a-InGaZnO4 (low density, 5.24 g/cc), O atom (bonded to 2 In and 1 Zn; 3.88 Å from the defect) at interstitial H (charge -1; as a hydroxyl; nearest metals In at 2.6 Å, In at 2.6 Å, Ga at 2.7 Å, Ga at 2.8 Å and In at 2.8 Å); LAK on r2SCAN geometries (remark: such values missed their lab check; a learned potential made the glass; metals trap two of the electrons, and in HSE06 such forms are almost never as stable as charge +1); ¹⁷O quadrupole coupling C_Q (eQV_zz/h) 3.89 MHz